Simulation summary

LAK gives a neutral B vacancy defect ($\mathrm{Vac_{B}}$) in AlBN$_2$ [P3m1, trigonal] (36-atom cell) a net μ$_{spin}$ per cell of 3 Bohr magnetons and a largest on-site spin moment of 0.539 Bohr magnetons.